Within transition-state theory on ωB97M-V//r2SCAN+rVV10, the reaction AcOH → OAc* + H* (by O-H scission, opening one of the surface's Si-O bonds; AcOH = acetic acid) on methyl-functionalized amorphous SiO2 (model of SiOCH) with 2.8 Si-CH3/nm² and 1.4 OH/nm² (1.45 nm² surface unit cell, gas-phase pressure of 10 Pa) (remark: r2SCAN+rVV10 missed its lab check on sticking probabilities; a lower, reacted state exists; one patch of a glass that a learned potential made; the product can fall back, so it assumes a further step that takes 1 s; the slab may have a lower form; with estimated vibrations) is found to have a log10 of the net rate per site in s⁻¹, ignoring competing reactions (150 °C) of -13.0, a log10 of the net rate per site in s⁻¹, ignoring competing reactions (250 °C) of -13.3, a log10 of the net rate per site in s⁻¹, ignoring competing reactions (350 °C) of -13.5 and a log10 of the net rate per site in s⁻¹, ignoring competing reactions (450 °C) of -13.6.
Within B3LYP-D4/C-PCM, the second intermediate in the aqueous cleavage of the Ti-O bond of Ti(OH)2F-OTi(OH)3 (a cluster model of TiO2) by HF with H3O⁺ (3 further explicit waters, etchant at 1 mol/L, its parts already together, a path on which the metal first binds the new group; at this point: with the bond whole and a new group other than water on the metal) is found to have a Ti-O distance (bond to the leaving group) of 2.075 Å.
The reaction N-H* + Ru(PhEt)(Et-chd) → N-Ru(Et-chd)(PhEt·H)* (Ru(PhEt)(Et-chd) = (1-ethyl-1,4-cyclohexadiene)(ethylbenzene)ruthenium) on AlN(0001) with three NH2 and one NH3 per four surface Al atoms (lateral cell area: 1.00 nm²) was studied in HSE06-D3(BJ)//r2SCAN+rVV10 (remark: not checked against measurements; includes a surface proton's move; the polar slab has an unscreened field), where its reaction energy (from the separated reactants to the adsorbed products) equals 0.90 eV.
Within scalar-relativistic PBE0, an isolated pair of neutral Li and In atoms (lowest electronic state found, relative to the separate atoms) (remark: not checked against measurements) is found to have an interaction energy (1.4 Å apart) of 7.362 eV, an interaction energy (1.5 Å apart) of 5.174 eV, an interaction energy (1.6 Å apart) of 3.610 eV, an interaction energy (1.8 Å apart) of 1.670 eV, an interaction energy (2 Å apart) of 0.563 eV and an interaction energy (2.2 Å apart) of -0.181 eV.
Within r²SCAN, interstitial Hf in baddeleyite-type HfO2 (energetically preferred configuration in each charge state) (remark: not checked against measurements) is found to have a lowest principal value of the elastic dipole (positive if it expands the crystal) (charge +2, Fermi level at the valence band top) of 9.6 eV, a middle principal value of the elastic dipole (positive if it expands the crystal) (charge +2, Fermi level at the valence band top) of 22.6 eV and a highest principal value of the elastic dipole (positive if it expands the crystal) (charge +2, Fermi level at the valence band top) of 26.2 eV.
Pca2₁ Hf0.5Zr0.5O2 with 3.12% Mn on cation sites, compensated by vacancies on 1.56% of O sites (cell and ions relaxed to zero stress, single Zr16Hf15MnO63 SQS cell, single-domain state, 1 along the long axis, 3 along P measured from the fluorite phase) was studied in DFT-LDA (remark: not checked against measurements), where its piezoelectric constant e33 equals -1.48 C/m², its piezoelectric constant e31 equals -1.08 C/m², its piezoelectric constant e32 equals -1.50 C/m², its piezoelectric constant e15 equals -0.14 C/m² and its piezoelectric constant e24 equals 0.73 C/m².
the complex of IrHF5 with AlH2F formed when IrF6 and AlH3 exchange ligands in the gas phase (spin-3/2 state) was studied in ωB97X-D3(BJ) (remark: a structure keeps a stray imaginary mode), where its net spin population on the first reactant's atoms equals 2.05.
The etch reaction SnF4(s) + CH3OH(g) → SnF3(OCH3)(g) + HF(g) of SnF4 bulk in I4/mmm was studied in RPBE//r2SCAN+rVV10 (remark: only r2SCAN+rVV10 has a lab check's verdict), where its overall reaction energy per atom removed equals 0.55 eV.
The reaction O-H* + Ru(tmm)(CO)3 → O-Ru(CO)3(tmm·H)* (Ru(tmm)(CO)3 = tricarbonyl(trimethylenemethane)ruthenium) at a full inhibitor layer of 3-hexyne (bound by hexyne + H* → C6H11*; 3.0 per nm²) on hydroxylated monoclinic ZrO2(-111) facet bearing 4.5 bridging OH groups per square nanometer (lateral cell area: 1.33 nm²) was studied in r2SCAN+rVV10 (remark: not checked against measurements; a higher saddle may lie on the way), where its transition-state energy (relative to the separated reactants) equals 3.02 eV, its activation barrier (from the adsorbed state) equals 3.49 eV and its shift of the transition-state energy by the inhibitor (inhibited less uninhibited surface, each at its best site) equals 2.80 eV.
A Cl atom (bonded to Mo, and to 2 Ru of the surface) of intact adsorbed MoOCl4 on Ru(0001), with a quarter layer of O in hcp hollows (2×2) (coverage 0.99 per nm²) was studied in r2SCAN ΔSCF on r2SCAN+rVV10 geometries (remark: not checked against measurements; at best metastable, as a reacted form is lower), where its core-level Cl 2p3/2 binding-energy shift (relative to Cl bonded to Mo in gaseous MoOCl4, after adding the adsorbate-free surface's work function) equals -1.82 eV, its initial-state part of the Cl 2p3/2 shift (relative to Cl bonded to Mo in gaseous MoOCl4, after adding the adsorbate-free surface's work function) equals 0.70 eV and its final-state (screening) part of the Cl 2p3/2 shift (relative to Cl bonded to Mo in gaseous MoOCl4, after adding the adsorbate-free surface's work function) equals -2.52 eV.
Within r2SCAN with half a core hole, an O atom (of a hydroxyl; neighbours Zn at 1.94 Å (which has 4 O), In at 2.06 Å (5 O); H at 0.979 Å; 0.98 Å from the defect) at interstitial H (charge +1; as a hydroxyl; nearest metals Zn at 2.5 Å, Zn at 2.5 Å, Zn at 2.5 Å, In at 2.6 Å and In at 2.7 Å) in amorphous InGaZnO_x (In/Ga/Zn molar ratio 2/1/2) (convolved with a 1 eV broadening function, energies calibrated on the observed peak of ZnO) (remark: not checked against measurements; a learned potential made the glass; the structure isn't a minimum in HSE06) is found to have a peak cross-section of the O K-edge absorption (1st of 3 peaks) of 0.82 Mb, a peak cross-section of the O K-edge absorption (2nd of 3 peaks) of 1.10 Mb and a peak cross-section of the O K-edge absorption (3rd of 3 peaks) of 0.97 Mb.
Within r2SCAN+rVV10, the reaction HfCl4 → HfCl3* + Cl* at a full inhibitor layer of hexanethiol (bound by HexSH → C6H13S* + ½ H2; 6.1 per nm²), less one molecule per cell, on bare W(110) (1.48 nm² cell) (remark: not checked against measurements; the inhibitors move aside, over an unknown barrier; the reference layer relaxed to a lower form) is found to have a reaction energy (from the separated reactants to the adsorbed products) of -0.84 eV.
Within r2SCAN with HSE06 band edges, F-site N in rhombohedral AlF3 (remark: the host's gap may be too narrow) is found to have a transition level above valence band (+1/0) of 2.71 eV, a transition level below conduction band (+1/0) of 7.80 eV, a transition level above valence band (0/-1) of 7.03 eV and a transition level below conduction band (0/-1) of 3.49 eV.
Within HSE06 ΔSCF on r2SCAN geometries, a H interstitial paired with a H interstitial in 4H-SiC (4H polytype, charge 0, atom: C with 4 Si at 1.87 to 1.92 Å, 2.0 Å from the defect) (remark: such values missed their lab check) is found to have a core-level C 1s binding-energy shift (relative to the same site in the perfect crystal) of 0.07 eV and a core-level C 1s binding-energy shift (relative to the mean over C's sites in the perfect crystal) of 0.05 eV.
The reaction N2H4(g) → N2H3* + H* (dissociative adsorption; N2H3 goes to the Ga adatom and H to the N rest atom) at an adatom and the nearest rest atom (bare Ga and bare N) on clean GaN(000-1)-(2×2) surface with Ga adatoms (1.05 nm² slab cell) was studied in r2SCAN+rVV10, where its Bader charge of the reacting Ga atom at the transition state equals 1.53 e and its Bader charge of the reacting H atom at the transition state equals 0.49 e.
Within r2SCAN+rVV10, a 4-layer-thick WSe2 nanosheet with an AbA BcB CaC AcA stacking pattern (stacking notation starts at the bottom, capitals mark anions) (remark: not checked against measurements) is found to have a theoretical band gap of 1.28 eV.